First-principles data

1. Bi₂O₇TaY (No. 74): HSE06 computed band gap 3.37 eV
2. TaNb2Mn9 (R-3m): r2SCAN states at Fermi level with spin-orbit coupling 0.75 per eV per atom, cohesive energy with spin-orbit coupling 4.02 eV/atom